Simulation summary

tungsten ditelluride [Pnma, no. 62] by r²SCAN+rVV10 => formation energy -0.12 eV/atom [observed: WTe2 (Pmn21): formation enthalpy = -38 kJ/mol (single crystal, 298.15 K, fluorine combustion calorimetry)]
Cu17AlP9 [I-4m2, no. 119] by DFT (r2SCAN) => formation energy -0.11 eV/atom
LuRu2Si2 [I4/mmm, no. 139] by DFT (r2SCAN) => formation energy -0.92 eV/atom
Mg2InSbO6 [R3, no. 146] by r²SCAN+rVV10 => formation energy -2.30 eV/atom
Zn2Be4SeS5 [P1] by r²SCAN+rVV10 => formation energy -1.09 eV/atom
monoclinic lanthanum dititanate by r²SCAN+U => formation energy -3.66 eV/atom
LaLu(BO3)2 [Pmc2_1, no. 26] by DFT (r2SCAN) => formation energy -3.32 eV/atom
Hg2Zn3GeP2Se4 [P-4m2, no. 115] by DFT (r2SCAN) => formation energy -0.43 eV/atom
Ag16Cd7Mn2Sn7Te24S6I2 [Cm, no. 8] by DFT (r2SCAN) => formation energy -0.30 eV/atom
CsCuMoO4 [I-4] by r²SCAN+U => formation energy -1.76 eV/atom
K2Pb2O3 [I2_13, no. 199] by vdW-DF-cx => formation energy -1.32 eV/atom
SnGeSe2 [R3m] by r²SCAN+rVV10 => formation energy -0.30 eV/atom
barium carbide [R-3m, no. 166] by HSE06+D3 => formation energy 0.04 eV/atom [observed: BaC2 (I4/mmm): formation enthalpy = -18 kcal/mol (298 K)]
KLa2AgTe4 [P2/m, no. 10] by r²SCAN+rVV10 => formation energy -1.46 eV/atom
Ni22Ge7S4 [Cm, no. 8] by r²SCAN+rVV10 => formation energy -0.28 eV/atom
KAl7Si2F30 [C2/c, no. 15] by DFT (r2SCAN) => formation energy -3.71 eV/atom